First-principles data

1. pristine Co(0001), ordered monolayer of the sulfonic acid C18H38O3S (R-SO3H → RSO3* + ½ H2, R = octadecyl), 4.76 molecules per nm², 1 per cell: BEEF-vdW on rev-vdW-DF2 geometries (remark: not checked against measurements) reaction energy per molecule (from the uncoated surface and the gas, negative if favourable) -1.92 eV, work function of the uncoated surface 5.13 eV
2. bare monoclinic HfO2(001), ordered monolayer of the thiol C10H5F17S (R-SH → RS* + H*, R = 1H,1H,2H,2H-perfluorodecyl, H* on a surface anion), 2.53 molecules per nm², 2 per cell: BEEF-vdW on rev-vdW-DF2 geometries (remark: not checked against measurements) reaction energy per molecule (from the uncoated surface and the gas, negative if favourable) -1.99 eV